S-doped 4H-SiC (P6₃mc, 3.0×10²¹ cm⁻³, 6.25% of Si sites substituted), periodic array of neutral dopants, site beside 4 C (quasi-cubic), at the undoped r2SCAN lattice, lowest competing form, moved to the site beside 4 C (hexagonal), site symmetry m by r²SCAN (remark: not checked against measurements) → energy relative to the preferred form with site symmetry m 0.37 eV, average first-shell distance around sulfur 2.002 Å, minimum nearest-neighbour distance of S 1.791 Å, maximum nearest-neighbor (NN) distance d_max of S 2.590 Å, S offset from the regular lattice position 0.60 Å